DFT results

formula & symmetry & case & functional & remark & surface formation energy [J m-2] \\
\hline
RbLiPdF6 & P312 & (11-20) surface, 5.2 Å film & GGA-PBEsol & - & 0.74 \\
barium hafnium sulfide (BaHfS$_3$) & Pnma & (001)-oriented surface, 6.9 Å thick layer & GGA-PBEsol & doubtful: the cells may differ in a second way, such as a distortion that only some of them made, so their differences needn't come from the stated change & 0.59 \\
Fe2PdNi2 & P4/mbm & (100) surface, 6.7 Å film & r²SCAN & doubtful: it includes the strain energy of another functional's geometry & 2.06 \\
TiFeP & P-62m & (10-10) surface, 20.4 Å film & r²SCAN & doubtful: the reference from which the result counts may be unsound & 2.03 \\
Sc$_2$TeSe & P$\bar{6}$m2 & (11$\bar{2}$0)-oriented surface, 7.7 Å thick layer & GGA-PBEsol & - & 0.88 \\
Hg2Zn2SeTe3 & P3m1 & (11-20) surface, 6.6 Å film & PET-OMAD-S (machine-learned potential) & - & 0.21 \\
thallium triiodide (TlI$_3$) & Pnma & (010)-oriented surface, 15.5 Å thick layer & SOGGA & doubtful: it includes the strain energy of another functional's geometry & 0.07 \\
AlRuZr & Cmcm & (100)-oriented surface, 8.2 Å thick layer & optPBE-vdW & doubtful: it includes the strain energy of another functional's geometry & 1.98 \\